DFT results

With r²SCAN, we obtain for tetragonal LaCu2Si2(101) surface in I4/mmm a workfunction of 2.51 eV.